Task: estimate the PBEsol ΔSCF on r²SCAN+rVV10 geometries result for a surface Zn atom (bonded to 3 O, and to Cl of the adsorbate; 0.1 Å below the adsorbate-free surface's top heavy atom) beside the adsorbed product of the step Si2Cl6 → SiCl3* + SiCl3* (SiCl3 = trichlorosilyl) on pristine (10-10)-oriented slab of wurtzite-phase ZnO (surface concentration Γ = 0.75 nm⁻²) (remark: its lab check passed, but had no case like this; the product may have lower forms).
Answer: Zn 2p3/2 BE shift from the substrate signal 0.28 eV